First-principles data

Crystal & Case & Method & Remark & Result \\
\hline
CaTiO$_{3}$ perovskite containing 1 titanium vacancy and 2 oxygen vacancies per 8 formula units & lowest arrangement found, stress-free, space group P1, pseudocubic axes a ≤ b ≤ c, single domain at 0 K and fixed strain & LDA & the same calculation in r2SCAN+rVV10 missed its lab check; the cell is polar, so this may be a frozen ferroelectric's response; r2SCAN+rVV10 overestimates undoped CaTiO3's permittivity & mean static permittivity 58.4; static permittivity along a 58.3; static permittivity along b 58.0; static permittivity along c 58.9 \\
tetragonal (P42/nmc) ZrO$_{2}$ doped with 37.5 at.% Sn (cation basis) & stress-free, one quasi-random Zr20Sn12O64 cell & GGA-PBEsol & the same calculation in r2SCAN+rVV10 missed its lab check; functionals disagree widely & mean static permittivity (at fixed strain) 53.2; lowest principal static permittivity (at fixed strain) 17.5; middle principal static permittivity (at fixed strain) 57.2; highest principal static permittivity (at fixed strain) 84.7 \\
substoichiometric polar Pca2_1 HfO$_{2}$ with uncompensated oxygen vacancies occupying 1.56% of the O sublattice & (001) film at +2% biaxial strain, Hf32O63 cell & r2SCAN+rVV10 & not checked against measurements & mean static permittivity (at fixed strain) 23.2; static permittivity normal to the film (at fixed strain) 23.1; mean optical permittivity 4.89; static permittivity along the long axis a (at fixed strain) 20.2; static permittivity along b (at fixed strain) 26.2; static permittivity along the polar axis c (at fixed strain) 23.1 \\
rutile-phase TiO$_{2}$ with 1 substitutional Si on the Ti sublattice per 8-formula-unit supercell & (001) film at +2% biaxial strain, space group C2, the ideal rutile cell's axes a ≤ b, single domain at 0 K and fixed strain & r2SCAN+rVV10 with PBEsol's Born charges and ε∞ & this method missed its lab check; functionals disagree on how polar it is; the cell is polar, so this may be a frozen ferroelectric's response; undoped rutile TiO2 comes out much too soft & mean static permittivity 89.2; static permittivity normal to the film 94.5; static permittivity along a 86.5; static permittivity along b 86.5; static permittivity along c 94.5 \\
rutile polymorph of TiO$_{2}$ & (111) film strained 25% of the way to the lattice of RuO2, space group C2/m, the ideal rutile cell's axes a ≤ b, single domain at 0 K and fixed strain & LDA & the same calculation in r2SCAN+rVV10 missed its lab check; undoped rutile TiO2 comes out much too soft & mean static permittivity 253; static permittivity normal to the film 297; static permittivity along a 208; static permittivity along b 208; static permittivity along c 341 \\
monoclinic (P21/c) ZrO2 with Sc on 12.5% of the cation sites and compensating vacancies on 3.12% of the O sites & stress-free, one quasi-random Zr28Sc4O62 cell & r²SCAN & - & mean static permittivity (at fixed strain) 19.4; lowest principal static permittivity (at fixed strain) 16.6; middle principal static permittivity (at fixed strain) 20.3; highest principal static permittivity (at fixed strain) 21.2 \\
monoclinic (P21/c) ZrO2 with Ti on 6.25% of the cation sites & clamped to the polar phase's (001) plane at -2% biaxial strain, in its own lowest orientation, one quasi-random Zr30Ti2O64 cell & LDA & not checked against measurements & mean static permittivity (at fixed strain) 19.6; static permittivity normal to the film (at fixed strain, with its long axis along the film's normal and its twofold axis in the film's plane) 16.2; mean optical permittivity 5.47; lowest principal static permittivity (at fixed strain) 16.0; middle principal static permittivity (at fixed strain) 20.7; highest principal static permittivity (at fixed strain) 22.1 \\
N-doped Pca2₁ HfO$_{2}$ with N substituting on 3.12% of the anion sublattice and compensating O vacancies on 1.56% of O sites & stress-free, Hf32O61N2 cell & r²SCAN & - & mean static permittivity (at fixed strain) 21.4; static permittivity along the long axis a (at fixed strain) 19.3; static permittivity along b (at fixed strain) 22.7; static permittivity along the polar axis c (at fixed strain) 22.3 \\
Ce-alloyed polar Pca2₁ Hf$_{0.5}$Zr$_{0.5}$O$_{2}$ with Ce on 12.5% of cation sites & (001) film at -2% biaxial strain, one quasi-random Hf14Zr14Ce4O64 cell & LDA & not checked against measurements & mean static permittivity (at fixed strain) 24.4; static permittivity normal to the film (at fixed strain) 27.3; mean optical permittivity 5.67; static permittivity along the long axis a (at fixed strain) 20.9; static permittivity along b (at fixed strain) 25.1; static permittivity along the polar axis c (at fixed strain) 27.3 \\
Al-substituted m-phase Hf$_{0.5}$Zr$_{0.5}$O$_{2}$ (P21/c) with an Al cation fraction of 12.5% and a compensating O-vacancy fraction of 3.12% & clamped to the polar phase's (001) plane at -2% biaxial strain, in its own lowest orientation, one quasi-random Hf14Zr14Al4O62 cell & GGA-PBEsol & not checked against measurements & mean static permittivity (at fixed strain) 18.9; static permittivity normal to the film (at fixed strain, with its long axis along the film's normal and its twofold axis in the film's plane) 15.9; mean optical permittivity 4.98; lowest principal static permittivity (at fixed strain) 15.8; middle principal static permittivity (at fixed strain) 19.0; highest principal static permittivity (at fixed strain) 22.0 \\
tetragonal (P42/nmc) ZrO2 & clamped to the polar phase's (111) plane at -3% biaxial strain, in its own lowest orientation & GGA-PBEsol & the same calculation in r2SCAN+rVV10 missed its lab check; the tetragonal cell is distorted, and is tetragonal only on average & mean static permittivity (at fixed strain) 22.9; static permittivity normal to the film (at fixed strain, with its fourfold axis at about 55° to the film's normal) 14.7; lowest principal static permittivity (at fixed strain) 14.3; middle principal static permittivity (at fixed strain) 18.6; highest principal static permittivity (at fixed strain) 35.7 \\
P21/c HfO$_{2}$ with N substituting on 3.12% of anion sites, charge-balanced by O vacancies at 1.56% site concentration & clamped to the polar phase's (001) plane at +2% biaxial strain, in its own lowest orientation, Hf32O61N2 cell & LDA & not checked against measurements & mean static permittivity (at fixed strain) 17.4; static permittivity normal to the film (at fixed strain, with its long axis in the film's plane and its twofold axis in the film's plane) 19.4; mean optical permittivity 5.05; lowest principal static permittivity (at fixed strain) 14.9; middle principal static permittivity (at fixed strain) 17.8; highest principal static permittivity (at fixed strain) 19.4 \\